Formula  System  Method  Remark  ⁹¹Zr principal hyperfine coupling constant of smallest magnitude [MHz]  A(⁹¹Zr) principal value (middle in magnitude) [MHz]  A(⁹¹Zr) principal value (largest in magnitude) [MHz]
monoclinic zirconium oxide  Cl_O–F_i complex, charge +1, spin 1/2, on the O site with 3 Zr at a mean 2.09 Å, about C1 symmetry, nucleus: Zr with 7 O at 2.06 to 2.26 Å, 2.26 Å from the atom with the most spin  DFT-HSE06  this charge is never the stable one; the isotropic part is numerically unsure by about 3 MHz; the isotropic part lacks core polarization  7.78  7.96  9.18